Calculated properties

The reaction O-SbCl2* + H2O + H2O → O-SbCl(OH)* + HCl + H2O (co-reactant's ligand exchange; following O-H* + SbCl3 → O-SbCl2* + HCl; the grafted Sb is bonded to one O of the surface) on α-cristobalite SiO2(101) with 4.9 single silanols per nm² (1.63 nm² cell) was studied in RPBE//r²SCAN+rVV10 (remark: not checked against measurements), where its energy of co-adsorbing both molecules ahead of reaction (negative when bound) equals -0.65 eV, its reaction energy from separated reactants to separated products equals 0.52 eV, its E(separated products, best site found) − E(separated reactants) equals 0.34 eV, its E(adsorbed products) − E(separated reactants), before desorption equals -0.09 eV and its energy required to desorb both gaseous products equals 0.61 eV.